Calculated properties

gas-phase reaction Y(vinyl)3 → YH(vinyl)2 + C2H2 / transition-state theory on ωB97M-V//PBE0-D3(BJ) (remark: not checked against measurements; the saddle lies below the separated products) / log10(k∞/s⁻¹) at 200 °C -4.1 / log10(k∞/s⁻¹) at 300 °C -0.5 / log10(k∞/s⁻¹) at 400 °C 1.6